DFT results

r2SCAN+rVV10 gives K4(Se2)(SeH)2 (space group C2/m) a valence-band separation Ev1 − Ev2 of 0.27 eV.
r2SCAN gives fluornatrocoulsellite (AlMg₃CaNa₃F₁₄) a valence-band separation Ev1 − Ev2 of 0.00 eV.
r2SCAN+rVV10 predicts that DyTbCl₃ (space group C2/m) has a valence-band separation Ev1 − Ev2 of 0.20 eV.
r2SCAN+rVV10 predicts that AcPr₂K₃Se₆ (space group C2/m) has a valence-band separation Ev1 − Ev2 of 0.00 eV.
r2SCAN predicts that Sr₃P₄O₁₃ (space group P-1) has a valence-band separation Ev1 − Ev2 of 0.01 eV.
r2SCAN+rVV10 gives C₃N₃Cl₃ (space group C2/c) a valence-band separation Ev1 − Ev2 of 0.00 eV.
r2SCAN gives Cs2BaPa2O7 (space group I4/mmm) a valence-band separation Ev1 − Ev2 of 0.10 eV.
r2SCAN+rVV10 predicts that Sr(ClO4)2·9H2O (space group Cmcm) has a valence-band separation Ev1 − Ev2 of 0.00 eV.
r2SCAN+rVV10 predicts that CaSnSe2 (space group P4/nmm) has a valence-band separation Ev1 − Ev2 of 0.07 eV.
r2SCAN+rVV10 predicts that Ga₂CaBa₂P₄ (space group C2/m) has a valence-band separation Ev1 − Ev2 of 0.08 eV.
r2SCAN gives PdAg₂K₃F₉ (space group P-3m1) a valence-band separation Ev1 − Ev2 of 0.00 eV.
r2SCAN gives PdCdTeO₆ (space group P-31c) a valence-band separation Ev1 − Ev2 of 0.00 eV.
r2SCAN gives Cu₂B₂SeS₃ (space group C2) a valence-band separation Ev1 − Ev2 of 0.22 eV.
r2SCAN+rVV10 gives HfHg₃O₂F₆ (space group R-3m) a valence-band separation Ev1 − Ev2 of 0.78 eV.
r2SCAN gives CsK2AsF6 (space group P21/c) a valence-band separation Ev1 − Ev2 of 0.00 eV.
r2SCAN+rVV10 predicts that C₁₇H₁₀ClF₄N₃ (space group P-1) has a valence-band separation Ev1 − Ev2 of 0.17 eV.
r2SCAN predicts that L-Mg₂NF has a valence-band separation Ev1 − Ev2 of 0.50 eV.
r2SCAN+rVV10 gives Cs2KBi2Cl9 (space group P321) a valence-band separation Ev1 − Ev2 of 0.73 eV.
r2SCAN gives RbBe2AlF8 (space group R-3m) a valence-band separation Ev1 − Ev2 of 0.00 eV.
r2SCAN+rVV10 gives C₁₉H₃₀I₂N₅Rh (space group P1) a valence-band separation Ev1 − Ev2 of 0.05 eV.
r2SCAN gives LiCdPaS4 (space group Imma) a valence-band separation Ev1 − Ev2 of 0.16 eV.
r2SCAN predicts that double perovskite PtMgLa₂O₆ has a valence-band separation Ev1 − Ev2 of 0.00 eV.
r2SCAN+rVV10 predicts that C₁₅H₁₄O₂ (space group P-1) has a valence-band separation Ev1 − Ev2 of 0.05 eV.
r2SCAN+rVV10 gives Th₂LiNa₃Se₆ (space group C2/m) a valence-band separation Ev1 − Ev2 of 0.00 eV.